Computed values

formula & symmetry & case & method & ionization energy [eV] \\
\hline
Ga2In3P2As3 & R3m & (11-20) face, d_slab = 6.3 Å & DFT-PBE & 5.10 \\
GaP & - & film with its surfaces parallel to the (110) planes, ≈10-Å-thick layer & DFT-PBEsol & 5.33 \\